Simulation summary

alpha-cristobalite GeO2 (space group P41212)
functional: DFT-HSE06
calculated E_g: 5.50 eV
lab value: GeO2 (amorphous): optical gap 5.63 eV

La4GeP2Se (space group P2/m)
functional: AM05
average DOS within approximately ±0.4 eV of the Fermi level: 0.339 states/eV per atom